HSE06-D3//r2SCAN+rVV10 predicts that ZrCl$_4$ adsorbed at the a-SiO$_2$ surface with an F density of 4.1 per nm² (molecular adsorbate, areal density 0.69 nm⁻²) (remark: not checked against measurements; one small patch, and a learned potential made the glass; the surface is metastable, as it has a lower form) has a binding energy to the surface (negative if bound) of -0.77 eV.